* PtPd2Te3Se3 (P3m1): r2SCAN meta-GGA average DOS within approximately ±0.2 eV of the Fermi level 0.423 states/eV per atom
* LiLa2ReO6 (P21/c), (010) surface, 11.3 Å film: HSE06 hybrid DFT surface energy γ 1.05 J m⁻²
* Y8Zn2In (C2/m): DFT-LDA average DOS within approximately ±0.4 eV of the Fermi level 0.979 states/eV per atom
* V2CSn MAX phase, (11-20) surface plane, 6.2 Å thick layer: HISS (remark: doubtful: it includes the strain energy of another functional's geometry) surface energy γ 2.08 J m⁻²
* KFeMo2O8 (P-3m1): HSE12 computed band gap 4.28 eV
* Pd2B (Pnnm), (001) surface plane, 7.8 Å thick layer: GGA-PBEsol surface energy γ 2.18 J m⁻²
* ScPt2Si2 (P4/nmm), (100) surface, 7.7 Å film: HSE06 hybrid DFT (remark: doubtful: it includes the strain energy of another functional's geometry) surface energy γ 1.68 J m⁻²
* Al2Se2S3 (C2/m): r2SCAN+D3(BJ) CBM effective mass 0.32 m0
* In4As3Sb (P-4m2), S_As (site 2 of 2), on 1 of 12 sublattice sites: BLYP computed E_LUMO − E_HOMO 0.000 eV
* Mn2Ga2Ge (P-3m1), (10-10) surface plane, 3.5 Å thick layer: r2SCAN meta-GGA average DOS within approximately ±0.2 eV of the Fermi level 0.454 states/eV per atom, spin polarisation in the vicinity of the Fermi level 10.02 %, largest single-site spin moment (m_max) 3.972 μB
* Nb2Ru (I4/mmm): GGA-PBEsol bulk modulus B 232 GPa
* Ti5Mo3N4 (Pmm2), Bi_Mo (site 1 of 3), on 1 of 6 sublattice sites: r2SCAN meta-GGA substitution energy 3.82 eV